Simulation summary

At the HSE level, TiRuPdGa (I-4m2) (on the lattice of ZrRuPdGa) shows a mean density of states in a window of roughly ±0.2 eV centred on E_F of 0.263 states/eV per atom and an average band velocity magnitude at E_F of 6.797 10⁵ m/s.
At the TM level, V₅Si (R3̄m) (remark: doubtful: the cells may differ in a second way, such as a distortion that only some of them made, so their differences needn't come from the stated change) shows a mean density of states in a window of roughly ±0.2 eV centred on E_F of 0.954 states/eV per atom.
According to optB88-vdW, ZnGe (Cmc2₁) (remark: doubtful) has a mean density of states in a window of roughly ±0.2 eV centred on E_F of 0.335 states/eV per atom.
At the GGA-PBEsol level, C15 Cr₂Ta (uniaxial strain ε = -2% along [111]) shows a mean density of states in a window of roughly ±0.2 eV centred on E_F of 1.001 states/eV per atom, an E_strain of 4.016 meV/atom and a uniaxial stress (+ tensile, − compressive) of -4.891 GPa.
According to AM05, AuNi₃Ca₂ (R3̄m) has a mean density of states in a window of roughly ±0.2 eV centred on E_F of 0.822 states/eV per atom.
According to r²SCAN, WVSi₂C₄ (P3m1) (in the HfWSi₂C₄ lattice) has a mean density of states in a window of roughly ±0.2 eV centred on E_F of 0.386 states/eV per atom.
At the rMS-RPBEl level, MgY2Rh2 (Immm) (at 1.5 GPa) shows a mean density of states in a window of roughly ±0.2 eV centred on E_F of 0.515 states/eV per atom.
According to BEEF-vdW, Cu₂ZrY (Amm2) has a mean density of states in a window of roughly ±0.2 eV centred on E_F of 1.220 states/eV per atom and an average band velocity magnitude at E_F of 1.854 10⁵ m/s.
At the rev-vdW-DF2 level, Si2S3 (R-3m) shows a mean density of states in a window of roughly ±0.2 eV centred on E_F of 0.204 states/eV per atom.
At the GGA-PBEsol level, Ta₂P (P6̄2m) shows a mean density of states in a window of roughly ±0.2 eV centred on E_F of 0.451 states/eV per atom, a Voigt–Reuss–Hill shear modulus of 97.80 GPa, a Young's modulus E in the Hill approximation of 258.3 GPa, a single-crystal elastic constant C11 of 346.9 GPa, a single-crystal elastic constant C12 of 202.8 GPa and a single-crystal elastic constant C13 of 173.0 GPa.
At the r²SCAN level, GaHf₂N (P6₃/mmc) (uniaxial strain ε = +1% along [11̄00]) shows a mean density of states in a window of roughly ±0.2 eV centred on E_F of 0.289 states/eV per atom, an E_strain of 1.211 meV/atom and a uniaxial stress (+ tensile, − compressive) of 2.561 GPa.
At the MS-PBEl level, CoNb₂Si₂ (Immm) shows a mean density of states in a window of roughly ±0.2 eV centred on E_F of 0.610 states/eV per atom.
At the r²SCAN level, HfSe (P6₃/mmc) (in the TiSe lattice) shows a mean density of states in a window of roughly ±0.2 eV centred on E_F of 0.378 states/eV per atom and an average band velocity magnitude at E_F of 4.420 10⁵ m/s.
At the GGA-PBEsol level, MoV (Pm3̄m) shows a mean density of states in a window of roughly ±0.2 eV centred on E_F of 0.655 states/eV per atom, an average band velocity magnitude at E_F of 6.925 10⁵ m/s, a Voigt–Reuss–Hill shear modulus of 76.54 GPa, a Young's modulus E in the Hill approximation of 207.9 GPa, a single-crystal elastic constant C11 of 412.6 GPa and a single-crystal elastic constant C12 of 159.3 GPa.
At the mBEEF level, BiAgMg (P6₃mc) shows a mean density of states in a window of roughly ±0.2 eV centred on E_F of 0.217 states/eV per atom.
According to HSE, Y2ZnIn (P4/mmm) (+2.4% uniaxial strain along [001], other dimensions held) has a mean density of states in a window of roughly ±0.2 eV centred on E_F of 0.541 states/eV per atom, an average band velocity magnitude at E_F of 4.670 10⁵ m/s, an E_strain of 4.514 meV/atom and a uniaxial stress (+ tensile, − compressive) of 2.242 GPa.